Simulation summary

Within r²SCAN, an O atom (bonded to 1 Ga and 3 Zn; 2.66 Å from the defect) at an O vacancy (charge 0; the missing O was bonded to 2 In and 2 Zn; nearest metals In at 1.4 Å, Zn at 1.8 Å, In at 2.4 Å, Zn at 2.8 Å and In at 3.8 Å) in amorphous InGaZnO4 (remark: not checked against measurements; a learned potential made the glass; with the core hole its sign may differ) is found to have an initial-state O 1s binding-energy shift (relative to its element's mean in the defect-free film) of 0.27 eV and an initial-state O 1s binding-energy shift (relative to the same atom without the defect) of 0.44 eV.

Within r²SCAN, a peroxide O-O bond arising from self-trapping of holes (net charge +2) in amorphous In-Ga-Zn-O with [In]:[Ga]:[Zn] = 1:4:1 (on atoms within a few Å of an O site at the top of the valence band, originally bonded to Ga at 1.84 Å, Zn at 2.04 Å, Ga at 2.18 Å, In at 2.27 Å) (remark: a learned potential made the glass; not checked against measurements, and a related check on crystals missed; one site in one model; includes a lasting rearrangement of the glass) is found to have a transition level below conduction band (+2/0) of 1.60 eV and a transition level above valence band (+2/0) of 0.09 eV.